First-principles data

With HISS, we obtain for the N2 interstitial in amorphous In-Zn oxide with a cation ratio of In:Zn = 1:3 (void-adjacent site where it sits as molecular N2 in charge state 0, one N bonded to Zn at 2.50 Å and the other to no metal, EF at the CBM, relative to N2 gas) (remark: a learned potential made the glass; not checked against measurements; without dispersion; one site in one model) a formation energy in charge state 0 of 1.23 eV.

Calculations on the N2 interstitial in amorphous In-Ga oxide with a cation ratio of In:Ga = 3:1 (site-averaged next to voids, Fermi level at Ec, reference state: gaseous N2) with HSE06 (remark: a learned potential made the glass; not checked against measurements; without dispersion) yield a formation energy in charge state 0 of 1.73 eV.

With rev-vdW-DF2, we obtain for the NH2/Ni(111) adsorption system (remark: this method missed its lab check) an E_f (vs. NH3(g), H2(g)) of -0.42 eV.

Calculations on Ir(C2H4)2Cp adsorbed on Ir(211) precovered with 5.5 H per nm² (1.82 nm² of surface per periodic cell) with optB88-vdW//rev-vdW-DF2 (remark: the same calculation in rev-vdW-DF2 missed its lab check on clean surfaces) yield a formation energy (against Ir(C2H4)2Cp(g)) of -2.50 eV and an adsorption energy difference from the bare surface (positive if weaker) of 1.01 eV.

Calculations on Cl occupying the oxygen site in a-Ga2O3 (O site originally coordinated by three Ga at 1.90, 1.90 and 1.98 Å, Fermi level at the CBM, relative to ½Cl2 and ½O2) with HISS (remark: a learned potential made the glass; not checked against measurements; one site in one model) yield a formation energy in charge state +1 of 3.85 eV and a formation energy in charge state -1 of 3.65 eV.

Calculations on Ti(N(CH3)2)2 adsorbed on Si/Ti-terminated C54-TiSi2(131) (axes a < b < c) with rev-vdW-DF2 (remark: this method missed its lab check) yield a formation energy (reference phases: Ti(s), CH4(g), NH3(g), H2(g)) of -0.11 eV.

Calculations on tailed-C7 adsorbed on Ru(0001) (tailed-C7: a ring of six bare carbon atoms with a seventh on it) with r²SCAN+rVV10//rev-vdW-DF2 (remark: the same calculation in rev-vdW-DF2 missed its lab check) yield an E_f (vs. CH4(g), H2(g)) of 13.04 eV.

With RPBE//rev-vdW-DF2, we obtain for RuH(ads) on RuAl(100) with Al termination (remark: the same calculation in rev-vdW-DF2 missed its lab check) a reaction energy for formation from Ru(s) and H2(g) of 0.79 eV.